Relaxed structures from a DFT study of HCOO adsorbed on Mo(321) precovered with 10.8 F per nm²

They can include metastable forms and reference structures, such as a clean host or a free molecule. Learned potentials proposed many of the starting structures, and made any amorphous part.

A slab (CF12HMo66O2), relaxed in rev-vdW-DF2 with the first 30 atoms held:
82
Lattice="9.9571 0 0 -1.9914 11.1768 0 0 0 25" pbc="T T F"
Mo 0 0 6
Mo 7.966 1.863 6
Mo 5.974 3.726 6
Mo 3.983 5.588 6
Mo 1.991 7.451 6
Mo 0 9.314 6
Mo 2.987 0.532 6.841
Mo 0.996 2.395 6.841
Mo 8.961 4.258 6.841
Mo 6.97 6.121 6.841
Mo 4.978 7.983 6.841
Mo 2.987 9.846 6.841
Mo 5.974 1.065 7.683
Mo 3.983 2.927 7.683
Mo 1.991 4.79 7.683
Mo 0 6.653 7.683
Mo 7.966 8.516 7.683
Mo 5.974 10.379 7.683
Mo 8.961 1.597 8.525
Mo 6.97 3.46 8.525
Mo 4.978 5.322 8.525
Mo 2.987 7.185 8.525
Mo 0.996 9.048 8.525
Mo -0.996 10.911 8.525
Mo 3.983 0.266 9.366
Mo 1.991 2.129 9.366
Mo 0 3.992 9.366
Mo 7.966 5.854 9.366
Mo 5.974 7.717 9.366
Mo 3.983 9.58 9.366
Mo 6.995 0.808 10.214
Mo 5.001 2.676 10.209
Mo 3.011 4.541 10.209
Mo 1.015 6.398 10.193
Mo -0.974 8.262 10.205
Mo 6.994 10.122 10.222
Mo 0.044 1.305 11.091
Mo 8.007 3.17 11.097
Mo 6.015 5.039 11.107
Mo 4.03 6.894 11.082
Mo 2.043 8.755 11.091
Mo 0.049 10.618 11.089
Mo 5.004 0.017 11.844
Mo 3.002 1.875 11.838
Mo 1.004 3.735 11.836
Mo -0.987 5.605 11.854
Mo 6.984 7.459 11.885
Mo 5.008 9.316 11.881
Mo 7.952 0.399 12.749
Mo 5.946 2.264 12.738
Mo 3.949 4.119 12.734
Mo 1.947 5.986 12.723
Mo 0.004 7.872 12.704
Mo 7.964 9.715 12.732
Mo 1.025 1.17 13.517
Mo 8.981 3.009 13.515
Mo 7.012 4.853 13.534
Mo 2.995 8.622 13.517
Mo 1.024 10.486 13.521
Mo 5.038 6.753 13.62
Mo 0.025 5.274 14.345
Mo 3.978 1.523 14.367
Mo 1.977 3.377 14.359
Mo 7.953 7.104 14.38
Mo 5.919 8.98 14.382
Mo 3.965 10.85 14.377
F 5.008 4.88 14.613
F 2.95 6.78 14.553
F 1.076 8.703 14.632
F -0.882 10.573 14.628
F 9.053 1.236 14.65
F 7.068 3.091 14.676
F 7.511 8.695 15.698
F -0.47 6.651 15.761
O 5.129 7.369 15.84
F 5.162 0.82 15.908
F 3.189 2.684 15.892
F 1.199 4.533 15.887
F 5.19 10.222 15.893
O 6.994 6.159 16.217
C 5.897 6.636 16.579
H 5.529 6.421 17.597

A slab (CF12HMo66O2), relaxed in rev-vdW-DF2 with the first 30 atoms held:
82
Lattice="9.9571 0 0 -1.9914 11.1768 0 0 0 25" pbc="T T F"
Mo 0 0 6
Mo 7.966 1.863 6
Mo 5.974 3.726 6
Mo 3.983 5.588 6
Mo 1.991 7.451 6
Mo 0 9.314 6
Mo 2.987 0.532 6.841
Mo 0.996 2.395 6.841
Mo 8.961 4.258 6.841
Mo 6.97 6.121 6.841
Mo 4.978 7.983 6.841
Mo 2.987 9.846 6.841
Mo 5.974 1.065 7.683
Mo 3.983 2.927 7.683
Mo 1.991 4.79 7.683
Mo 0 6.653 7.683
Mo 7.966 8.516 7.683
Mo 5.974 10.379 7.683
Mo 8.961 1.597 8.525
Mo 6.97 3.46 8.525
Mo 4.978 5.322 8.525
Mo 2.987 7.185 8.525
Mo 0.996 9.048 8.525
Mo -0.996 10.911 8.525
Mo 3.983 0.266 9.366
Mo 1.991 2.129 9.366
Mo 0 3.992 9.366
Mo 7.966 5.854 9.366
Mo 5.974 7.717 9.366
Mo 3.983 9.58 9.366
Mo 6.991 0.821 10.222
Mo 4.997 2.672 10.206
Mo 3.011 4.529 10.209
Mo 1.022 6.396 10.211
Mo -0.974 8.255 10.21
Mo 6.988 10.132 10.207
Mo 0.039 1.318 11.105
Mo 8.009 3.167 11.081
Mo 6.021 5.029 11.087
Mo 4.035 6.894 11.089
Mo 2.038 8.757 11.073
Mo 0.04 10.621 11.086
Mo 6.994 7.479 11.839
Mo 4.999 9.33 11.837
Mo 4.987 0.014 11.856
Mo 3.018 1.868 11.876
Mo 1.013 3.735 11.865
Mo -0.964 5.581 11.881
Mo 1.982 5.997 12.718
Mo -0.017 7.855 12.737
Mo 7.936 9.721 12.738
Mo 7.954 0.394 12.751
Mo 5.951 2.257 12.764
Mo 3.968 4.123 12.759
Mo 1.019 1.129 13.507
Mo 6.998 4.925 13.482
Mo 5.013 6.76 13.523
Mo 3.002 8.607 13.516
Mo 0.98 10.45 13.486
Mo 9.061 3.011 13.647
Mo 2.048 3.415 14.345
Mo 3.958 1.545 14.437
Mo -0.037 5.273 14.369
Mo 7.971 7.138 14.376
Mo 5.965 8.985 14.367
Mo 3.886 10.739 14.368
O 6.971 3.032 14.543
F 9.005 1.145 14.647
F 3.093 6.835 14.623
F 1.087 8.685 14.64
F 5.043 5.002 14.671
F -0.906 10.545 14.663
F 9.258 3.649 15.655
F 1.554 4.854 15.715
C 6.5 2.953 15.797
F 4.654 0.124 15.918
F -0.778 6.485 15.898
F 7.158 8.279 15.9
F 5.157 10.131 15.897
F 2.863 2.468 15.969
O 5.392 2.489 16.006
H 7.176 3.329 16.579

A slab (CF12HMo66O2), relaxed in rev-vdW-DF2 with the first 30 atoms held:
82
Lattice="9.9571 0 0 -1.9914 11.1768 0 0 0 25" pbc="T T F"
Mo 0 0 6
Mo 7.966 1.863 6
Mo 5.974 3.726 6
Mo 3.983 5.588 6
Mo 1.991 7.451 6
Mo 0 9.314 6
Mo 2.987 0.532 6.841
Mo 0.996 2.395 6.841
Mo 8.961 4.258 6.841
Mo 6.97 6.121 6.841
Mo 4.978 7.983 6.841
Mo 2.987 9.846 6.841
Mo 5.974 1.065 7.683
Mo 3.983 2.927 7.683
Mo 1.991 4.79 7.683
Mo 0 6.653 7.683
Mo 7.966 8.516 7.683
Mo 5.974 10.379 7.683
Mo 8.961 1.597 8.525
Mo 6.97 3.46 8.525
Mo 4.978 5.322 8.525
Mo 2.987 7.185 8.525
Mo 0.996 9.048 8.525
Mo -0.996 10.911 8.525
Mo 3.983 0.266 9.366
Mo 1.991 2.129 9.366
Mo 0 3.992 9.366
Mo 7.966 5.854 9.366
Mo 5.974 7.717 9.366
Mo 3.983 9.58 9.366
Mo 6.987 0.812 10.199
Mo 5.008 2.67 10.202
Mo 3.007 4.529 10.213
Mo 1.016 6.398 10.217
Mo -0.981 8.26 10.205
Mo 6.99 10.133 10.206
Mo 0.047 1.304 11.079
Mo 8.019 3.169 11.094
Mo 6.022 5.035 11.09
Mo 4.022 6.905 11.098
Mo 2.031 8.752 11.07
Mo 0.053 10.619 11.09
Mo 6.986 7.473 11.842
Mo 3 1.871 11.864
Mo 1.019 3.725 11.872
Mo -0.976 5.596 11.852
Mo 4.992 9.327 11.853
Mo 3.021 11.162 11.878
Mo 7.971 0.426 12.741
Mo 5.956 2.273 12.735
Mo 3.963 4.149 12.723
Mo 1.985 5.989 12.748
Mo -0.029 7.852 12.739
Mo 7.959 9.735 12.745
Mo 1.11 1.139 13.536
Mo 8.972 3.007 13.542
Mo 7 4.907 13.523
Mo 5.009 6.738 13.514
Mo 1.034 10.454 13.503
Mo 3.065 8.587 13.636
Mo 6.026 8.999 14.328
Mo 4.068 1.568 14.35
Mo 1.94 3.4 14.352
Mo -0.013 5.249 14.377
Mo 7.961 7.116 14.37
Mo 3.931 10.848 14.352
F 5.072 4.968 14.63
F 3.058 6.739 14.636
F 1.024 8.64 14.592
F -0.954 10.484 14.621
O 8.656 1.188 14.722
F 6.995 3.147 14.656
F 1.149 1.785 15.563
F 3.46 9.206 15.634
F 3.484 2.946 15.735
C 8.419 0.566 15.816
O 5.691 10.695 15.823
F 5.219 0.87 15.91
F 1.201 4.599 15.892
F -0.803 6.41 15.902
F 7.17 8.281 15.899
H 8.879 0.929 16.745

A slab (CF12HMo66O2), relaxed in rev-vdW-DF2 with the first 30 atoms held:
82
Lattice="9.9571 0 0 -1.9914 11.1768 0 0 0 25" pbc="T T F"
Mo 0 0 6
Mo 7.966 1.863 6
Mo 5.974 3.726 6
Mo 3.983 5.588 6
Mo 1.991 7.451 6
Mo 0 9.314 6
Mo 2.987 0.532 6.841
Mo 0.996 2.395 6.841
Mo 8.961 4.258 6.841
Mo 6.97 6.121 6.841
Mo 4.978 7.983 6.841
Mo 2.987 9.846 6.841
Mo 5.974 1.065 7.683
Mo 3.983 2.927 7.683
Mo 1.991 4.79 7.683
Mo 0 6.653 7.683
Mo 7.966 8.516 7.683
Mo 5.974 10.379 7.683
Mo 8.961 1.597 8.525
Mo 6.97 3.46 8.525
Mo 4.978 5.322 8.525
Mo 2.987 7.185 8.525
Mo 0.996 9.048 8.525
Mo -0.996 10.911 8.525
Mo 3.983 0.266 9.366
Mo 1.991 2.129 9.366
Mo 0 3.992 9.366
Mo 7.966 5.854 9.366
Mo 5.974 7.717 9.366
Mo 3.983 9.58 9.366
Mo 6.995 0.806 10.216
Mo 5.003 2.673 10.2
Mo 3.014 4.541 10.197
Mo 1.015 6.394 10.195
Mo -0.974 8.258 10.213
Mo 6.987 10.124 10.214
Mo 0.046 1.309 11.085
Mo 8.016 3.159 11.09
Mo 6.026 5.043 11.108
Mo 4.023 6.89 11.081
Mo 2.04 8.758 11.085
Mo 0.048 10.62 11.088
Mo 5.01 0.016 11.84
Mo 3.004 1.873 11.83
Mo 0.996 3.744 11.867
Mo -0.971 5.587 11.891
Mo 6.971 7.473 11.861
Mo 5.006 9.294 11.889
Mo 5.953 2.269 12.733
Mo 3.98 4.121 12.731
Mo 1.967 6.031 12.691
Mo -0.042 7.866 12.725
Mo 7.953 9.74 12.731
Mo 7.972 0.405 12.768
Mo 1.021 1.16 13.493
Mo 6.985 4.896 13.503
Mo 2.982 8.606 13.509
Mo 1.044 10.493 13.516
Mo 9.08 2.955 13.588
Mo 5.049 6.703 13.681
Mo 2.101 3.462 14.315
Mo 3.993 1.513 14.364
Mo 8.014 7.171 14.366
Mo 5.919 8.972 14.379
Mo 3.986 10.853 14.372
F 6.959 3.059 14.54
Mo 0.028 5.306 14.458
O 2.947 6.707 14.496
F -0.885 10.565 14.615
F 9.001 1.149 14.662
F 5.018 4.846 14.669
F 1.142 8.819 14.739
C 1.837 6.29 15.253
F 9.172 3.739 15.554
O 1.776 5.028 15.729
F 5.212 7.381 15.652
F 7.488 8.591 15.742
F 5.173 0.811 15.905
F 3.183 2.645 15.889
F 5.193 10.206 15.89
F -0.827 6.492 15.957
H 1.546 7.059 15.979

A slab (CF12HMo66O2), relaxed in rev-vdW-DF2 with the first 30 atoms held:
82
Lattice="9.9571 0 0 -1.9914 11.1768 0 0 0 25" pbc="T T F"
Mo 0 0 6
Mo 7.966 1.863 6
Mo 5.974 3.726 6
Mo 3.983 5.588 6
Mo 1.991 7.451 6
Mo 0 9.314 6
Mo 2.987 0.532 6.841
Mo 0.996 2.395 6.841
Mo 8.961 4.258 6.841
Mo 6.97 6.121 6.841
Mo 4.978 7.983 6.841
Mo 2.987 9.846 6.841
Mo 5.974 1.065 7.683
Mo 3.983 2.927 7.683
Mo 1.991 4.79 7.683
Mo 0 6.653 7.683
Mo 7.966 8.516 7.683
Mo 5.974 10.379 7.683
Mo 8.961 1.597 8.525
Mo 6.97 3.46 8.525
Mo 4.978 5.322 8.525
Mo 2.987 7.185 8.525
Mo 0.996 9.048 8.525
Mo -0.996 10.911 8.525
Mo 3.983 0.266 9.366
Mo 1.991 2.129 9.366
Mo 0 3.992 9.366
Mo 7.966 5.854 9.366
Mo 5.974 7.717 9.366
Mo 3.983 9.58 9.366
Mo 6.988 0.828 10.217
Mo 5.004 2.678 10.208
Mo 3.006 4.535 10.195
Mo 1.018 6.391 10.204
Mo -0.977 8.255 10.21
Mo 6.992 10.126 10.214
Mo 0.042 1.314 11.106
Mo 7.997 3.172 11.098
Mo 6.015 5.034 11.06
Mo 4.036 6.898 11.089
Mo 2.044 8.762 11.082
Mo 0.053 10.621 11.093
Mo 5.007 9.343 11.839
Mo 5.011 0.024 11.855
Mo 3.021 1.87 11.859
Mo 0.998 3.717 11.86
Mo -0.98 5.586 11.861
Mo 6.989 7.442 11.873
Mo 3.957 4.138 12.708
Mo 1.967 6.001 12.713
Mo -0.016 7.861 12.719
Mo 7.936 9.708 12.737
Mo 7.95 0.426 12.763
Mo 6.019 2.299 12.806
Mo 1.058 1.137 13.536
Mo 5 6.784 13.518
Mo 3.025 8.597 13.532
Mo 0.986 10.474 13.504
Mo 9.011 3.048 13.604
Mo 7.066 4.862 13.583
Mo 3.985 1.579 14.339
Mo 0.07 5.302 14.331
Mo 2.059 3.391 14.362
Mo 7.982 7.16 14.365
Mo 5.964 8.991 14.374
Mo 3.905 10.745 14.376
F 4.906 4.958 14.516
F 9.055 1.126 14.566
F 3.041 6.818 14.642
F 1.091 8.688 14.622
F -0.91 10.526 14.661
F 5.851 2.422 14.933
O 7.075 4.782 15.745
O 8.778 3.334 15.757
F 1.37 4.668 15.826
F -0.632 6.552 15.83
F 4.768 0.323 15.909
F 3.203 2.686 15.918
F 7.208 8.317 15.89
F 5.163 10.123 15.909
C 7.879 4.011 16.344
H 7.813 3.938 17.442
